First-principles data

Mg6MnFeO8 in P4/mmm, S substituting for O (next to 6 Mg), 1 in 16
functional: r²SCAN+rVV10
density of states within about 0.4 eV of the Fermi level: 0.054 states/eV per atom
spin polarisation near the Fermi level: 100 %
net spin moment of the cell: 2 μB
largest spin moment on one atom: 4.329 μB

AgV3S6 in R-3
functional: DFT-PBEsol
lowest optical phonon at the zone centre (negative if imaginary): 49.53 cm⁻¹